Calculated properties

Crystal; Space group; Method; Calculated band gap [eV]
MnWN2; Pbcm; HSE06 hybrid DFT; 1.10
Sr3Ca5Mn8O23; Pm; r²SCAN+U; 0.00
Ni2Ca3P3; Cmcm; r2SCAN meta-GGA; 0.00
TiNp3Li4S8; R-3m; r2SCAN meta-GGA; 0.00